Calculated properties

detailed balance with unit sticking on r2SCAN+rVV10//rev-vdW-DF2 gives CH3C(CH2)NH2* on Al-terminated NiAl(100) (remark: the same calculation in rev-vdW-DF2 missed its lab check on binding energies) a log₁₀ of the desorption rate coefficient in s⁻¹ at 200 °C of -10.4, a log₁₀ of the desorption rate coefficient in s⁻¹ at 300 °C of -5.3 and a log₁₀ of the desorption rate coefficient in s⁻¹ at 400 °C of -1.8.
detailed balance with unit sticking on rev-vdW-DF2 gives N(CH3)3 on Al-terminated D0₂₃-ZrAl3(110) (remark: this method missed its lab check on binding energies) a log₁₀ of the desorption rate coefficient in s⁻¹ at 200 °C of 5.4, a log₁₀ of the desorption rate coefficient in s⁻¹ at 300 °C of 7.3 and a log₁₀ of the desorption rate coefficient in s⁻¹ at 400 °C of 8.6.
detailed balance with unit sticking on r2SCAN+rVV10//rev-vdW-DF2 predicts that RuF5 on the mixed aluminum/ruthenium-terminated RuAl (110) surface (remark: the same calculation in rev-vdW-DF2 missed its lab check on binding energies; the slab's lower magnetic state isn't used) has a log₁₀ of the desorption rate coefficient in s⁻¹ at 200 °C of -40.4, a log₁₀ of the desorption rate coefficient in s⁻¹ at 300 °C of -30.3 and a log₁₀ of the desorption rate coefficient in s⁻¹ at 400 °C of -23.2.